When MgSr2As2 (Cmc2_1, no. 36) is calculated with AK13, the average electronic part of the relative permittivity is 6.428 and the directionally averaged long-wavelength refractive index is 2.535.
When AlGaHgTe2Se2 (C2, no. 5) is calculated with r2SCAN+D3(BJ), the average electronic part of the relative permittivity is 7.995 and the directionally averaged long-wavelength refractive index is 2.828.
We ran r²SCAN on LiHClBr (Cm, no. 8) and found that its average electronic part of the relative permittivity is 2.515 and its directionally averaged long-wavelength refractive index is 1.586.
When KRb5SOTe (P4mm, no. 99) is calculated with PBEsol (remark: doubtful), the average electronic part of the relative permittivity is 3.284 and the directionally averaged long-wavelength refractive index is 1.812.
We ran PBEsol on Sc3AlGeO8 (Cm) and found that its average electronic part of the relative permittivity is 4.227 and its directionally averaged long-wavelength refractive index is 2.056.
We ran PBEsol on lead sulfide (P2_1/m, no. 11) (under 3 GPa) (remark: doubtful) and found that its average electronic part of the relative permittivity is 14.03 and its directionally averaged long-wavelength refractive index is 3.745. As measured, PbS (Fm-3m) at ambient pressure has an electronic permittivity of 17.9 (298 K) and a refractive index of 3.91 (average index, visible light).
When Ag2Ga2SSe3 (C2) is calculated with r²SCAN (remark: doubtful), the average electronic part of the relative permittivity is 7.314 and the directionally averaged long-wavelength refractive index is 2.704.
When AuRbTeSe2 (C2/c, no. 15) is calculated with PBEsol (remark: doubtful), the average electronic part of the relative permittivity is 10.79 and the directionally averaged long-wavelength refractive index is 3.285.
When Ca2SF2 (P-3m1, no. 164) is calculated with r2SCAN+D3(BJ)-ATM, the average electronic part of the relative permittivity is 3.173, the directionally averaged long-wavelength refractive index is 1.781 and the double refraction (n_e − n_o) is -0.081.
We ran PBEsol on NbScSrBaO6 (Cm, no. 8) (under biaxial strain of +0.5% in the (001) plane) and found that its average electronic part of the relative permittivity is 5.114 and its directionally averaged long-wavelength refractive index is 2.261.
When ordered InTe0.5S0.5 (Pmn2_1, no. 31) (+2% [001] uniaxial strain) is calculated with r2SCAN+D4, the average electronic part of the relative permittivity is 10.26 and the directionally averaged long-wavelength refractive index is 3.202.
When AuCs3C4N4 (R3c, no. 161) is calculated with r²SCAN, the average electronic part of the relative permittivity is 2.570, the directionally averaged long-wavelength refractive index is 1.603 and the double refraction (n_e − n_o) is -0.002.